formula	symmetry	observed	functional	result
sodium aluminate (NaAlO2)	I-42d	-	r²SCAN	high-frequency dielectric constant ε∞ 2.52; frequency of the lowest-lying optical mode 142 cm⁻¹; ω_max(Γ) with LO–TO splitting 917 cm⁻¹; reciprocal effective permittivity for polarons (1/ε∞ − 1/ε0) 0.245
LuRu	Pm-3m	-	GGA-PBEsol	square-wire resistivity ρ (w = 8 nm, T = 300 K) 15.2 μΩ-cm
rock-salt ZrC	Fm-3m	bulk modulus = 223 GPa (cubic, 293 K, polycrystal average from single-crystal data)	r2SCAN, Reuss's bound at 300 K	r2SCAN Reuss-averaged bulk modulus at room temperature 223.7 GPa
CsK2AuO2	Pnnm	-	r²SCAN	ΔHf -1.2 eV per atom